Calculations on HfIr<sub>3</sub>(110)/Bi<sub>2</sub>MgO<sub>6</sub>(110) with r2SCAN+rVV10 (remark: this method failed a lab check: work of separation) yield an interfacial work of separation of 5.00 J/m2.
Calculations on Sn(110)/LaMg<sub>3</sub>(110), lattice match 2 with r2SCAN+rVV10 yield an interfacial work of separation of 2.06 J/m2, a shortest interatomic distance across the interface of 2.97 Å and a ΔΦ (Sn relative to LaMg<sub>3</sub>) of 0.824 eV.
With r2SCAN+rVV10, we obtain for ilmenite-type CaSnO<sub>3</sub>(01-12)/AlInN<sub>2</sub>(100) [wurtzite (11-20)], lattice match 2 an interfacial work of separation of 2.88 J/m2, a shortest interatomic distance across the interface of 1.80 Å and an interface dipole of -1.92 eV.
Calculations on Bi<sub>2</sub>Al<sub>4</sub>O<sub>9</sub>(100)/Cu<sub>2</sub>ZnGeTe<sub>4</sub>(001) with r2SCAN+rVV10 yield an interfacial work of separation of 0.721 J/m2, a shortest interatomic distance across the interface of 1.80 Å and an interface dipole of -1.88 eV.
With r2SCAN+rVV10, we obtain for IrGe(001)/BaNbO<sub>3</sub>(100) an interfacial work of separation of 1.68 J/m2, a shortest interatomic distance across the interface of 1.89 Å and a ΔΦ (IrGe relative to BaNbO<sub>3</sub>) of 2.35 eV.
Calculations on Pbcn CaB2O4(101) on Fm-3m CaTe(100) with r2SCAN+rVV10 yield an interfacial work of separation of 0.520 J/m2, a shortest interatomic distance across the interface of 2.27 Å and an interface dipole of 0.168 eV.
With r2SCAN+rVV10, we obtain for TaN(10-11) [P-6m2]/CuSbS<sub>2</sub>(001) (remark: this method failed a lab check: work of separation) an interfacial work of separation of 3.39 J/m2.
With r2SCAN+rVV10, we obtain for Nb<sub>2</sub>GaC(0001)/Sr<sub>3</sub>P<sub>2</sub>O<sub>8</sub>(0001) (remark: this method failed a lab check: work of separation) an interfacial work of separation of 0.452 J/m2.
With r2SCAN+rVV10, we obtain for K<sub>3</sub>As(10-10)/ZnO(11-20) an interfacial work of separation of 0.785 J/m2, a shortest interatomic distance across the interface of 2.46 Å and an interface dipole of -2.35 eV.
Calculations on W<sub>5</sub>Si<sub>3</sub>(110)/InGaAs<sub>2</sub>(100) [zincblende (110)] with r2SCAN+rVV10 (remark: this method failed a lab check: work of separation) yield an interfacial work of separation of 2.30 J/m2.
Calculations on P63/mmc Hf(10-10) on P4/mmm Ca3BN3(110) with r2SCAN+rVV10 (remark: this method failed a lab check: work of separation) yield an interfacial work of separation of 2.16 J/m2.
Calculations on AlF<sub>3</sub>(01-12)/Li<sub>2</sub>ZrF<sub>6</sub>(10-10) with r2SCAN+rVV10 yield an interfacial work of separation of 0.948 J/m2, a shortest interatomic distance across the interface of 1.82 Å and an interface dipole of 2.03 eV.